Calculated properties

Task: estimate the PET-OMAD-S (machine-learned potential) result for Ag2CdSiSeTe3 (Aem2) (Cm order with 42% unlike pairs).
Answer: volume 29.2 Å³/atom

Q: What does r²SCAN+rVV10 give for TiZrTaSe6 (P3m1)?
A: The lattice constant a is 3.609 Å, the lattice constant c is 18.48 Å, the density is 6.321 g/cm³, the mean distance to the nearest neighbour is 2.612 Å, the shortest distance from Ta to its first shell of neighbours is 2.616 Å and the longest distance from Ta to its first shell of neighbours is 2.617 Å.